First-principles data

Formula, Symmetry, Functional, Result
Cl2O8Ti3Y2, "Pbcn, #60", DFT (r2SCAN), bulk modulus 93 GPa
ZrNi5B2, Immm, DFT (r2SCAN), shear modulus 115 GPa; Young's modulus 297 GPa